First-principles data

amorphous TiO2, Sc on Ti's site by HSE (remark: this method failed its lab check; a learned potential made the glass; the carrier often lies away from the defect) → standard deviation over sites of the transition level above valence band (0/-1) 0.19 eV
amorphous (Ta2O5)0.754(ZrO2)0.246 by r²SCAN (remark: a learned potential made the glass) → static dielectric constant 19.623
amorphous (Al2O3)0.305(HfO2)0.473(Nb2O5)0.221 by r²SCAN (remark: a learned potential made the glass) → static dielectric constant 15.314
non-crystalline In0.1429Ga0.1429Zn0.1429O0.5714, cobalt on the gallium site, average over sites by HSE (remark: this method missed its lab check; a learned potential made the glass; only 3 of 6 sites gave a value; often inside a band) → vertical level above valence band (charge 0 to -1) 3.09 eV, vertical level below conduction band (charge 0 to -1) -0.42 eV